DFT results

YAl3N4 (yttrium aluminum nitride) [Cm, #8], Ta-on-Y substitution (Ta_{Y}), an ordered alloy / DFT-r2SCAN (remark: this charge state isn't settled) / distance from the Ta atom to its nearest neighbour, N (charge +2): 1.90 Å / displacement of the Ta atom from the lattice site (charge +2): 0.02 Å / distance from the Ta atom to its nearest neighbour, N (charge +1): 1.96 Å / displacement of the Ta atom from the lattice site (charge +1): 0.16 Å / distance from the Ta atom to its nearest neighbour, N (charge 0): 1.94 Å / displacement of the Ta atom from the lattice site (charge 0): 0.28 Å
hexagonal BN, Ta-on-B substitution (Ta_{B}) / DD-RSH-CAM / distance from the Ta atom to its nearest neighbour, N (charge +2): 1.85 Å / displacement of the Ta atom from the lattice site (charge +2): 1.02 Å / distance from the Ta atom to its nearest neighbour, N (charge +1): 1.90 Å / displacement of the Ta atom from the lattice site (charge +1): 1.12 Å / distance from the Ta atom to its nearest neighbour, N (charge 0): 1.95 Å / displacement of the Ta atom from the lattice site (charge 0): 1.23 Å
Al7BN8 [Cm, #8], Ta-on-Al substitution (Ta_{Al}), an ordered alloy, on the 4b site with 4 N neighbours at a mean 1.90 Å / DFT-r2SCAN / distance from the Ta atom to its nearest neighbour, N (charge -1): 2.01 Å / displacement of the Ta atom from the lattice site (charge -1): 0.28 Å / distance from the Ta atom to its nearest neighbour, N (charge -3): 2.04 Å / displacement of the Ta atom from the lattice site (charge -3): 0.30 Å
InAl7N8 [Cm], Ta on In's site, an ordered alloy / DFT-r2SCAN / distance from the Ta atom to its nearest neighbour, N (charge +2): 1.94 Å / displacement of the Ta atom from the lattice site (charge +2): 0.05 Å / distance from the Ta atom to its nearest neighbour, N (charge +1): 1.97 Å / displacement of the Ta atom from the lattice site (charge +1): 0.10 Å / distance from the Ta atom to its nearest neighbour, N (charge 0): 1.93 Å / displacement of the Ta atom from the lattice site (charge 0): 0.21 Å